First-principles data

1. Si₃N₄ (amorphous, 4.3 NH₂ + 4.3 NH per nm²), surface Si atom (bonded to 3 N, and to O of the adsorbate; 1.4 Å below the adsorbate-free surface's top heavy atom) beside intact adsorbed RuO4, at a coverage of 0.86/nm²: r²SCAN+rVV10 (remark: one small patch, and a learned potential made the glass; the surface is metastable, as it has a lower form; a bond of the surface opens) minimum Si–N bond length 1.71 angstrom, longest Si–N bond 1.79 angstrom, substrate–adsorbate bond distance d(Si–O) 1.66 angstrom